DFT results

## SrAuPdSi$_2$ [I-4m2, No. 119]
PET-OMAD-S (machine-learned potential) results
mean atomic volume: 18.6 Å3/atom